Calculations on an isolated pair of neutral Tc and Hf atoms (lowest electronic state found, relative to the separate atoms) with scalar-relativistic MP2 (remark: not checked against measurements; lacks spin-orbit coupling, which matters here) yield an interaction energy (1.1 Å apart) of 118.4 eV, an interaction energy (1.2 Å apart) of 68.18 eV and an interaction energy (1.3 Å apart) of 37.41 eV.